Relaxed structures from a DFT study of the reaction SiH4* → SiH3* + H* on Si-terminated NbSi2(10-12) precovered with 7.8 CH3O per nm²

They can include metastable forms and reference structures, such as a clean host or a free molecule. Learned potentials proposed many of the starting structures, and made any amorphous part.

A slab (C12H36Nb27O12Si60), relaxed in rev-vdW-DF2 with the first 45 atoms held:
147
Lattice="14.3393 0 0 -4.658 10.7008 0 0 0 25" pbc="T T F"
Si 10.837 1.617 6
Si 6.56 2.243 6.037
Si -0.275 5.184 6
Si 9.787 5.81 6.037
Si 2.952 8.751 6
Si -1.325 9.377 6.037
Si 13.782 0.504 6.487
Si 2.67 4.071 6.487
Si 5.897 7.638 6.487
Nb 8.364 0.541 6.881
Si 4.105 1.081 6.863
Nb 11.592 4.108 6.881
Si 7.332 4.648 6.863
Nb 0.479 7.674 6.881
Si 10.559 8.215 6.863
Nb 0.284 2.986 7.313
Nb 3.511 6.553 7.313
Nb 6.738 10.12 7.313
Nb 1.702 0.082 7.744
Nb 4.929 3.648 7.744
Nb 8.156 7.215 7.744
Si 9.119 3.031 7.763
Si -1.993 6.598 7.763
Si 1.234 10.165 7.763
Si 12.238 1.901 8.138
Si 1.126 5.468 8.138
Si 4.353 9.035 8.138
Si 6.803 2.023 8.588
Si 2.526 2.649 8.626
Si 10.03 5.59 8.588
Si 5.753 6.216 8.626
Si -1.082 9.157 8.588
Si 8.981 9.783 8.626
Si 9.748 0.911 9.076
Si -1.364 4.478 9.076
Si 1.863 8.045 9.076
Nb 4.331 0.947 9.47
Si 0.071 1.487 9.451
Nb 7.558 4.514 9.47
Si 3.298 5.054 9.451
Nb 10.785 8.081 9.47
Si 6.525 8.621 9.451
Nb 10.589 3.393 9.901
Nb -0.523 6.96 9.901
Nb 2.704 10.526 9.901
Nb 12.02 0.5 10.307
Si 5.102 3.435 10.322
Nb 0.909 4.064 10.308
Si 8.331 6.987 10.329
Nb 4.134 7.631 10.304
Si -2.79 10.569 10.325
Si 8.223 2.293 10.705
Si 11.465 5.863 10.689
Si 0.34 9.421 10.694
Si 2.726 2.443 11.238
Si 12.817 3.05 11.232
Si 5.957 6.006 11.239
Si 9.184 9.574 11.236
Si 4.931 10.191 11.246
Si 1.702 6.625 11.251
Si 5.729 1.35 11.715
Si -2.16 8.492 11.723
Si 8.94 4.908 11.779
Nb 0.296 1.41 11.996
Nb 3.526 4.968 11.984
Nb 6.76 8.535 11.984
Si 10.393 1.886 12.125
Si -0.655 5.465 12.107
Si 2.531 9.006 12.095
Nb 3.37 0.22 12.419
Nb 6.604 3.772 12.405
Nb 9.823 7.345 12.435
Nb 11.225 4.402 12.812
Si 12.063 0.332 12.933
Nb 7.967 0.845 12.862
Si 4.191 7.452 12.938
Nb 0.084 7.972 12.875
Si 0.974 3.907 12.952
Si 4.236 2.814 13.137
Si -3.654 9.952 13.143
Si 7.457 6.378 13.153
Si -2.23 6.706 13.429
Si 1.003 10.289 13.451
Si 8.91 3.182 13.632
Si 13.334 1.982 14.105
Si 2.315 5.536 14.117
Si 5.528 9.034 14.121
O 6.821 5.187 14.226
O 3.652 1.627 14.275
O 10.109 8.764 14.283
O 1.369 6.95 14.525
O 4.593 10.446 14.531
O 12.352 3.387 14.557
O 6.568 0.387 14.681
O -1.323 7.462 14.685
H -0.636 4.889 15.111
H 10.453 1.307 15.218
H 1.849 2.185 15.169
H 2.559 8.537 15.188
H 8.32 9.371 15.174
O 8.793 3.448 15.306
C 2.846 1.81 15.443
H 5.141 5.318 15.441
C 9.298 8.951 15.449
C 6.235 5.232 15.528
C 9.716 0.587 15.609
O -0.51 1.501 15.644
C -1.444 4.289 15.555
H 9.899 5.21 15.558
C 1.804 7.837 15.579
H 5.93 2.079 15.715
O 2.765 5.041 15.666
O 5.989 8.504 15.652
H -1.909 9.114 15.804
H 2.73 0.828 15.929
C 6.124 1.009 15.888
H 12.087 4.947 15.893
C -1.772 8.026 15.914
H 9.139 7.962 15.908
H 0.93 8.401 15.929
H 8.863 1.14 16.012
H 6.498 4.295 16.042
H 3.346 2.515 16.124
C 9.472 4.368 16.136
H 6.642 6.091 16.081
H 9.817 9.623 16.15
H 5.205 0.52 16.245
H -2.729 7.57 16.214
H -1.047 3.723 16.408
H 2.239 7.267 16.411
H 5.534 10.685 16.392
H 6.911 0.901 16.649
H 4.591 7.257 16.569
H 12.575 0.244 16.736
H 1.42 3.797 16.663
H 10.284 3.861 16.688
C 1.858 4.806 16.737
H -1.019 7.824 16.693
C 5.088 8.229 16.72
C 12.977 1.27 16.758
H 12.121 1.966 16.786
H 1.028 5.534 16.751
H 4.306 9.002 16.818
H 8.761 4.781 16.872
H 13.568 1.4 17.68
H 2.413 4.886 17.685
H 5.666 8.194 17.657
